When the (110) surface of CePt (space group Cmcm) (3.6 Å film) is calculated with r²SCAN (remark: doubtful: it includes the strain energy of another functional's geometry), the γ_surf is 1.1 J/m^2. When the (110) surface plane of Sc3Co2Pd (space group P4/mmm, tetragonal) (slab thickness = 8.9 Å) is calculated with SevenNet-0 (machine-learned potential), the γ_surf is 1.2 J/m^2. When the (100) surface plane of W5Ag3 (space group Immm, orthorhombic) (slab thickness = 5.0 Å) is calculated with r²SCAN (remark: doubtful: the cell's symmetry or starting geometry may have kept it from a lower structure), the γ_surf is 2.4 J/m^2. When the (10-11) surface plane of Ca4Zn2Al (space group R-3m, rhombohedral) (slab thickness = 8.7 Å) is calculated with PET-MAD-S 1.6 (machine-learned potential), the γ_surf is 0.6 J/m^2. When the (001) surface plane of Mg4LaIr2 (space group P42/mnm, tetragonal) (slab thickness = 10.0 Å) is calculated with PBEsol, the γ_surf is 1.3 J/m^2. When the (001) surface plane of B1 cerium antimonide (slab thickness = 9.4 Å) is calculated with HSE06 (remark: doubtful: it includes the strain energy of another functional's geometry), the γ_surf is 0.5 J/m^2. We ran r2SCAN+SOC on the (010) surface plane of BaPd2Al5 (space group Immm, orthorhombic) (slab thickness = 11.0 Å) (remark: doubtful: it includes the strain energy of another functional's geometry) and found that its γ_surf is 1.2 J/m^2. We ran r²SCAN on the (010) surface plane of Ag3InSn2 (space group Cmcm, orthorhombic) (slab thickness = 4.3 Å) and found that its γ_surf is 0.6 J/m^2. We ran r²SCAN on the (110) surface plane of CoCuAl2 (space group Fm-3m, cubic) (slab thickness = 4.1 Å) and found that its γ_surf is 1.7 J/m^2. We ran PET-OMAD-S (machine-learned potential) on the (010) surface of Sc6SiSe3S2 (space group C2/m) (11.2 Å film) and found that its γ_surf is 1.1 J/m^2. We ran BLYP on the (110) surface of MgScRhPd (space group F-43m) (11.2 Å film) (remark: doubtful: it includes the strain energy of another functional's geometry) and found that its γ_surf is 1.0 J/m^2. We ran HSE06 on the (100) surface plane of BeZnGe2As4 (space group I-42m, tetragonal) (slab thickness = 8.3 Å) (remark: doubtful: it includes the strain energy of another functional's geometry) and found that its γ_surf is 1.0 J/m^2. When the (110) surface plane of Ag7Al3 (space group Pmm2, orthorhombic) (slab thickness = 7.1 Å) is calculated with EAM (force field), the γ_surf is 0.9 J/m^2. When the (110) surface plane of Y3AgZn2 (space group P4/mmm, tetragonal) (slab thickness = 5.0 Å) is calculated with r2SCAN+D3(BJ), the γ_surf is 1.4 J/m^2. We ran r²SCAN on the (11-20) surface plane of Zr2AlC (space group R-3m, rhombohedral) (slab thickness = 4.9 Å) and found that its γ_surf is 2.2 J/m^2. We ran PBEsol on the (100) surface plane of InSnBi (space group I4mm, tetragonal) (slab thickness = 3.6 Å) and found that its γ_surf is 0.5 J/m^2.